initially clean rutile SnO2(110) with 1.6 O atoms per nm² each replaced by 2 Br atoms, periodic surface cell, 1.29 nm² in area / r²SCAN+rVV10 (remark: sensitive to the slab's thickness) / surface-modification-induced change in vacuum level relative to the electrostatic potential at the slab center 0.11 eV
H-terminated 4H-SiC(000-1) (one H per top C atom) after adsorption of 24.4 O per nm², periodic surface cell, 0.98 nm² in area / RPBE//r²SCAN+rVV10 (remark: a rebuilt layer, which a real surface needn't reach; on the hexagonally stacked one of this polytype's two terraces; r2SCAN+rVV10 missed its lab check on level shifts) / surface-modification-induced change in vacuum level relative to the electrostatic potential at the slab center 0.95 eV
initially clean (1-102) facet of α-phase Al2O3 with HF adsorbed to a surface density of 8.2 × 10¹⁴ molecules/cm², periodic surface cell, 1.22 nm² in area / HSE06//r²SCAN+rVV10 / surface-modification-induced change in vacuum level relative to the electrostatic potential at the slab center 2.64 eV
initially bare (110)-oriented rutile GeO2 after a surface uptake of 8.4 × 10¹⁴ HCl/cm², periodic surface cell, 1.07 nm² in area / r²SCAN+rVV10 (remark: sensitive to the slab's thickness) / surface-modification-induced change in vacuum level relative to the electrostatic potential at the slab center 0.35 eV
pristine anatase TiO2(001) after O-to-S substitution at 10.9 sites per nm², periodic surface cell, 1.28 nm² in area / HSE06//r²SCAN+rVV10 (remark: a rebuilt layer, which a real surface needn't reach; the starting surface has a lower form) / surface-modification-induced change in vacuum level relative to the electrostatic potential at the slab center 1.39 eV
tetragonal SrTiO3(001) with a TiO2 top layer, initially bare, after 2.5 HCl per nm² are adsorbed, periodic surface cell, 1.21 nm² in area / HSE06//r²SCAN+rVV10 / surface-modification-induced change in vacuum level relative to the electrostatic potential at the slab center 1.40 eV
initially clean InP(110) after adsorption of 10.9 Br atoms per nm², periodic surface cell, 1.47 nm² in area / RPBE//r²SCAN+rVV10 (remark: a rebuilt layer, which a real surface needn't reach; r2SCAN+rVV10 missed its lab check on level shifts) / surface-modification-induced change in vacuum level relative to the electrostatic potential at the slab center 1.27 eV
clean p(2×2)-reconstructed Si(100) surface with asymmetric (buckled) dimers after uptake of 5.1 I atoms/nm², periodic surface cell, 1.18 nm² in area / HSE06//r²SCAN+rVV10 (remark: r2SCAN+rVV10 missed its lab check on level shifts) / surface-modification-induced change in vacuum level relative to the electrostatic potential at the slab center 0.20 eV
GaN(10-10) with one OH on each top Ga and one H on each top N, after 2.0 OH per nm² are replaced by F, periodic surface cell, 0.99 nm² in area / rev-vdW-DF2//r²SCAN+rVV10 / surface-modification-induced change in vacuum level relative to the electrostatic potential at the slab center 0.45 eV
AlN(10-10) with one NH2 on each top Al and one H on each top N, after 6.5 NH2 per nm² are replaced by Br, periodic surface cell, 0.93 nm² in area / r²SCAN+rVV10 / surface-modification-induced change in vacuum level relative to the electrostatic potential at the slab center 2.34 eV
HF/β-Si3N4(0001) (adsorbed amount 4.0 nm⁻², surface groups before adsorption: 6.0 F/nm² and 6.0 NH/nm²), periodic surface cell, 1.50 nm² in area / HSE06//r²SCAN+rVV10 (remark: a rebuilt layer, which a real surface needn't reach) / surface-modification-induced change in vacuum level relative to the electrostatic potential at the slab center -0.29 eV
HCl/GaAs(110) (4.4 molecules nm⁻² adsorbed on the clean surface), periodic surface cell, 1.35 nm² in area / RPBE//r²SCAN+rVV10 (remark: r2SCAN+rVV10 missed its lab check on level shifts) / surface-modification-induced change in vacuum level relative to the electrostatic potential at the slab center 1.09 eV